Q: What does GGA-PBE give for a neutral tellurium-on-mercury antisite defect in tetragonal Cd2HgZnTe4 [I-4, #82] (40-atom cell)?
A: The calculated width of the largest electronic gap close to EF is 0.353 eV and the calculated occupied-unoccupied gap is 0.353 eV.